PBEsol ΔSCF on r2SCAN+rVV10 geometries gives a surface Hf atom (bonded to 6 O, and to Cl of the adsorbate; 3.9 Å below the adsorbate-free surface's top heavy atom) beside intact adsorbed TiCl4 on amorphous HfO2 with 6.7 F per nm² (coverage 0.84 per nm²) (remark: its lab check passed, but had no case like this; one small patch, and a learned potential made the glass; the surface is metastable, as it has a lower form; its calibration, in a metal, may not carry over; a bond of the surface opens; less sure for a transition metal in a compound) a core-level Hf 4f7/2 binding energy (from the vacuum level of the adsorbate-free surface, calibrated to one measured line) of 22.04 eV.